At the SOGGA11 level, a substitutional Pt impurity at the Ni site in orthorhombic TiNiP in Pnma, No. 62 (1 of 8 replaced) (remark: doubtful: it includes the strain energy of another functional's geometry) shows a substitution energy E_sub of 0.05 eV. According to r2SCAN, Al substituting for Ni in Nb2PtNi in P4/mmm (1 in 8) has a substitution energy E_sub of -0.58 eV. At the MACE-MPA-0 (machine-learned potential) level, a substitutional Zn impurity at the Si site in stannite-type Cu₂HgSiTe₄ (1 of 4 replaced) shows a substitution energy E_sub of -0.30 eV. At the r2SCAN level, a substitutional Sn impurity at the Sb site (10-fold site) in orthorhombic RbKAuSb in Amm2, No. 38 (1 of 8 replaced) shows a substitution energy E_sub of 1.30 eV. At the SevenNet-0 (machine-learned potential) level, Bi substituting for Sb in BaAgSbSe3 in P21/m (1 in 4) shows a substitution energy E_sub of -0.37 eV. According to LDA, a substitutional Pt impurity at the Ir site in half-Heusler TaIrGe (1 of 8 replaced) (remark: doubtful: it includes the strain energy of another functional's geometry) has a substitution energy E_sub of 0.95 eV. According to r²SCAN+rVV10, Cr substituting for Mo (site 2 of 3) in Mo3VSe3Te5 in P3m1 (1 in 9) (remark: doubtful) has a substitution energy E_sub of 0.75 eV. According to PBEsol, B substituting for Si (site 4 of 6) in Si6Ge5Sn in Pm (1 in 24) has a substitution energy E_sub of 0.69 eV. According to PBEsol, a substitutional Y impurity at the Hf site (6-fold site) in monoclinic Hf₃Co₄Ge₂Si₂ in C2/m, No. 12 (1 of 9 replaced) has a substitution energy E_sub of -0.17 eV. At the r²SCAN+SOC level, a substitutional Hf impurity at the Nb site (15-fold site) in monoclinic Nb₅AlSn₂ in C2/c, No. 15 (1 of 20 replaced) (remark: doubtful: it includes the strain energy of another functional's geometry) shows a substitution energy E_sub of -0.29 eV. At the MACE-MPA-0 (machine-learned potential) level, a substitutional As impurity at the N site (site 4 of 4) in orthorhombic YSc₆N₇ in Immm, No. 71 (1 of 14 replaced) shows a substitution energy E_sub of 3.70 eV. At the r²SCAN+SOC level, Sr substituting for Na in KNa2Au3As2 in R-3m (1 in 8) (remark: doubtful) shows a substitution energy E_sub of -0.80 eV. At the WC level, Si substituting for As (site 3 of 4) in Al4As3Sb in Cm (1 in 12) (remark: doubtful: it includes the strain energy of another functional's geometry) shows a substitution energy E_sub of 1.72 eV. According to MACE-MPA-0 (machine-learned potential), a substitutional Zn impurity at the Cu site (next to 3 Ag and 9 Cu) in rhombohedral Ag₃Cu₂ in R3̄m, No. 166 (1 of 16 replaced) has a substitution energy E_sub of -0.41 eV. At the LDA level, a substitutional C impurity at the N site (site 1 of 6) in orthorhombic Sc₄InAlN₆ in Pmm2, No. 25 (1 of 24 replaced) (remark: doubtful: it includes the strain energy of another functional's geometry) shows a substitution energy E_sub of 4.54 eV. At the PET-OMAD-S (machine-learned potential) level, a substitutional In impurity at the Zr site in cubic ScZrRh₂ in Fm3̄m, No. 225 (1 of 8 replaced) shows a substitution energy E_sub of 0.14 eV. According to r²SCAN+rVV10+SOC, a substitutional Y impurity at the Ca site in orthorhombic Ca₂SnO₄ in Pbam, No. 55 (1 of 8 replaced) (remark: doubtful: it includes the strain energy of another functional's geometry) has a substitution energy E_sub of 0.04 eV. At the HSE06 level, a substitutional Zn impurity at the Al site in G-phase MnAl₁₂ (1 of 24 replaced) (remark: doubtful: it includes the strain energy of another functional's geometry) shows a substitution energy E_sub of 0.26 eV. According to r2SCAN, a substitutional Si impurity at the Ge site in chalcopyrite ZnGeAs₂ in I4̄2d, No. 122 (1 of 10 replaced) has a substitution energy E_sub of -0.20 eV. At the LAK level, a substitutional Hf impurity at the Al site in B2 RuAl in Pm3̄m, No. 221 (1 of 16 replaced) (remark: doubtful: it includes the strain energy of another functional's geometry) shows a substitution energy E_sub of -0.45 eV. According to r2SCAN, a substitutional Cd impurity at the Sc site in orthorhombic La₂ScTaO₇ in Imma, No. 74 (1 of 4 replaced) has a substitution energy E_sub of 8.27 eV. According to PBEsol, a substitutional Cd impurity at the In site (next to 3 Ag and 9 In) in trigonal Ag₃In₄Sn in P3m1, No. 156 (1 of 16 replaced) has a substitution energy E_sub of -0.07 eV. According to r²SCAN+SOC, a substitutional Au impurity at the Pt site in trigonal Hf₆PtGe₂ in P31m, No. 157 (1 of 6 replaced) (remark: doubtful: it includes the strain energy of another functional's geometry) has a substitution energy E_sub of 1.28 eV. At the r²SCAN+SOC level, a substitutional Mo impurity at the Nb site in tetragonal NbIr₂Rh in P4/mmm, No. 123 (1 of 8 replaced) shows a substitution energy E_sub of 1.47 eV. According to r2SCAN, a substitutional B impurity at the C site (next to 3 Nb and 3 Zr) in rhombohedral ZrNb₃C₄ in R3̄m, No. 166 (1 of 16 replaced) has a substitution energy E_sub of 0.64 eV. At the MACE-MPA-0 (machine-learned potential) level, a substitutional Cd impurity at the La site in rhombohedral MgLa₂GeO₆ in R3̄, No. 148 (1 of 6 replaced) shows a substitution energy E_sub of 6.56 eV. At the PBEsol level, a substitutional Sn impurity at the Al site (site 1 of 2) in tetragonal Al₄AsSb₃ in I4̄2m, No. 121 (1 of 16 replaced) shows a substitution energy E_sub of 1.00 eV. According to r2SCAN, Hg substituting for In in In4Ga3AlSe8 in P-42m (1 in 8) has a substitution energy E_sub of 0.95 eV. According to r2SCAN, Cd substituting for Ga (site 3 of 5) in Ga5P4Sb in Cm (1 in 15) has a substitution energy E_sub of 0.98 eV. At the LDA level, a substitutional Ga impurity at the Al site (next to 4 Pt) in tetragonal Pt₂CuAl₃ in P4̄m2, No. 115 (1 of 12 replaced) (remark: doubtful: it includes the strain energy of another functional's geometry) shows a substitution energy E_sub of 0.48 eV. According to PET-OMat-S (machine-learned potential), a substitutional Mo impurity at the Hf site in tetragonal HfTa₂N in P4/nmm, No. 129 (1 of 8 replaced) has a substitution energy E_sub of 2.47 eV. At the r²SCAN+rVV10 level, a substitutional Ni impurity at the Au site in rhombohedral Y₂Rh₃Au in R3̄m, No. 166 (1 of 4 replaced) shows a substitution energy E_sub of 0.17 eV.